First-principles data

According to r2SCAN, an O atom (bonded to 2 In and 2 Ga; 3.46 Å from the defect) at an O vacancy (charge +2; the missing O was bonded to 4 In; nearest metals In at 2.3 Å, In at 2.3 Å, In at 2.5 Å, In at 2.7 Å and Ga at 3.8 Å) in amorphous In-Ga oxide (In:Ga = 2:1) (remark: not checked against measurements; a learned potential made the glass; without the cell's charged background, about 0.2 eV higher per unit of positive charge; with the core hole its sign may differ) has an initial-state O 1s binding-energy shift (relative to its element's mean in the defect-free film) of 0.61 eV and an initial-state O 1s binding-energy shift (relative to the same atom without the defect) of 0.08 eV.
According to HSE06 ΔSCF on r2SCAN geometries, a Zn atom (neighbours O at 1.84, 1.91 and 1.92 Å; nearest metal Zn at 2.98 Å; 2.73 Å from the defect) at interstitial H (charge +1; as a hydroxyl; nearest metals Zn at 2.4 Å, In at 2.5 Å, Zn at 2.5 Å, In at 2.6 Å and Zn at 2.7 Å) in amorphous indium gallium zinc oxide with an atomic ratio of In:Ga:Zn = 1:1:4 (remark: not checked against measurements; a learned potential made the glass; includes a lasting rearrangement of the glass; without the cell's charged background, about 0.2 eV higher per unit of positive charge) has a core-level Zn 2p binding-energy shift (relative to its element's mean in the defect-free film) of 0.38 eV.
At the harmonic transition-state theory on r2SCAN+rVV10//rev-vdW-DF2 level, the reaction CHCHCHCHCH* + O* → CHCHCHCHC* + OH* on Pt(111) (remark: the same calculation in rev-vdW-DF2 missed its lab check on barriers) shows a log10 of the forward rate constant in s⁻¹ (200 °C, per site at unit coverages) of -0.6, a log10 of the forward rate constant in s⁻¹ (300 °C, per site at unit coverages) of 1.9, a log10 of the forward rate constant in s⁻¹ (400 °C, per site at unit coverages) of 3.6 and a log10 of the backward rate constant in s⁻¹ (300 °C, per site at unit coverages) of 0.5.
At the r2SCAN level, a Si dangling bond (backed by three Si, a model of the Pb1 centre) near the interface of SiO$_2$ on a Si(001) substrate (model #2) (1.1 Å into the Si from interface 2, total charge 0, reaction: Si• + H2O → Si-OH + H) (remark: one path at one site in one model; the released atom ends up bonded, not free; not checked against measurements) shows an energy of the initial state relative to the neutral dangling bond alone and H2O in the gas of 0.00 eV, an energy of the transition state relative to the neutral dangling bond alone and H2O in the gas of 0.83 eV and an energy of the final state relative to the neutral dangling bond alone and H2O in the gas of 0.11 eV.
According to r2SCAN on r2SCAN+rVV10 geometries, an F atom (in ClF2; bonded to Cl) of reacted ClF3 (split into ClF2 (on O and Zn) and F (on Zn)) on bare (10$\bar{1}$0) facet of hexagonal wurtzite ZnO (coverage 0.75 per nm²) (remark: other products may be lower) has a Bader charge of F (ground state) of -0.50 e.
According to r2SCAN+rVV10, the reaction O-Ti(C5Me5)(OMe)2* + H2O → O-Ti(C5Me5)(OH)(OMe)* + MeOH (co-reactant's ligand exchange; following O-H* + Ti(C5Me5)(OMe)3 → O-Ti(C5Me5)(OMe)2* + MeOH; the grafted Ti is bonded to one O of the surface) on α-cristobalite SiO$_2$(101) with a single-silanol density of 4.9 nm⁻² (1.63 nm² cell) (remark: this method missed its lab check on barriers) has an activation barrier (from the adsorbed state) of 0.70 eV, a transition-state energy (relative to the separated reactants) of -0.06 eV, a reverse barrier (from the adsorbed products) of 0.06 eV and an overall barrier (largest rise from any state to a later one, desorption included) of 0.93 eV.
At the transition-state theory with Eckart tunneling on ωB97M-V//ωB97X-D3(BJ) level, the gas-phase abstraction Ni(EtCp)2 + F → Ni(cyclo[C(CHCH3)CHCHCHCH])(EtCp) + HF (remark: not checked against measurements; in ωB97M-V at 300 °C it's limited by collisions, so only an upper bound; overstated, as the saddle lies below the reactants) shows a log10 of the reaction probability per collision (100 °C, high-pressure limit) of 0.0, a log10 of the reaction probability per collision (200 °C, high-pressure limit) of 0.0, a log10 of the reaction probability per collision (300 °C, high-pressure limit) of 0.0 and a log10 of the reaction probability per collision (400 °C, high-pressure limit) of 0.0.
At the PBEsol level, migration of the helium interstitial in zinc-blende boron nitride (path: the lowest for long-range travel, charge 0) (remark: not checked against measurements) shows a migration barrier of 2.35 eV, a migration volume (positive if pressure raises the barrier) of 1.5 Å³, a slope of the migration barrier with tensile biaxial strain in the (001) plane of -56 meV/%, a slope of the migration barrier with tensile strain under uniaxial stress along [110] (minimum over orientations) of -96 meV/% and a slope of the migration barrier with tensile strain under uniaxial stress along [110] (maximum over orientations) of 40 meV/%.